{"compound": "underdense amorphous InGaZnO₄ of density 5.24 g/cm³", "system": "Zn atom (bonded to 4 O; to 3 O without the defect; 2.83 Å from the defect) at an O vacancy (charge +2; the missing O was bonded to 1 In, 1 Ga and 1 Zn; nearest metals Ga at 2.1 Å, In at 2.4 Å, Zn at 2.4 Å, Zn at 2.8 Å and In at 3.2 Å)", "method": "LAK on r²SCAN geometries", "remark": "such values missed their lab check; a learned potential made the glass", "quadrupole coupling C_Q of ⁶⁷Zn [MHz]": -32.6}